DFT results

Within SevenNet-l3i5 (machine-learned potential), Mg3PbSe2Te2 (Pm, monoclinic) is found to have a formation energy from the elements of -0.85 eV per atom. Mn2K3Cl7 (I4/mmm, tetragonal) was studied in HSE06 hybrid DFT, where its largest atomic spin magnetic moment equals 4.576 μ_B. Within DFT-LDA, TaHfSr2O6 (C2/m, monoclinic) is found to have an electronic density of states near the Fermi level (within about 0.2 eV) of 0.197 states/eV per atom. ilmenite BiNaO3 was studied in DFT-LDA, where its conduction-band effective mass equals 0.34 m_0.